With DD-RSH-CAM, we obtain for a H substitutional on P (H_P) in ordered In0.5Al0.5P (P-4m2) (remark: a charge may not be stable) a lowest stable net charge of -2 e.